MnCoAs (P4/nmm, #129) by AM05 (remark: doubtful: it includes the strain energy of another functional's geometry) → heat of formation -0.3 eV/atom